First-principles data

r2SCAN predicts that Ba2SrTeO6 (space group C2/m) has a ρ_calc of 6.12 g cm⁻³, a decomposition energy ΔEd (compound minus competing phases) of -45 meV/atom and an energy of cohesion of 5.08 eV/atom. r2SCAN gives the (100) facet of PtV (space group #123) an E_surf of 2.6 J m⁻². r2SCAN predicts that BiScCa (space group #139) has an E_f of -0.8 eV/atom. HSE06 gives titanite-type TiCaGeO5 (space group #14) a mean atomic volume of 12 Å³/atom.